1. Cl replacing Si at the commensurate interface of B20 CoSi(001) with O-terminated α-quartz SiO2(0001), one solute atom per 1.54 nm², matched at 8:7 surface cells, rotated by 0°, SiO2 strained by 2.9% and 1.8%: GGA-PBEsol (remark: not checked against measurements; an idealized interface, with no sites tried inside the SiO2; the partner has distorted; the host has moments that may be an artifact; the interface was relaxed in a higher electronic state; the solute relaxes over 1 Å off that site) solute segregation energy to the energetically preferred site from a substitutional site in bulk CoSi (negative if bound) -4.15 eV
2. Co substituting for Si at the coincidence interface of B20 CoSi(001) with TiN(001), substituting on the most compressed Si site, one antisite atom per 0.77 nm², matched at 4:9 surface cells, rotated by 0°, TiN strained by -2.4% and -2.4%: r2SCAN meta-GGA (remark: not checked against measurements; an idealized interface, with no sites tried inside the TiN; the host has moments that may be an artifact; the interface was relaxed in a higher electronic state) impurity segregation energy with respect to a substitutional lattice site in bulk CoSi (negative if bound) -0.08 eV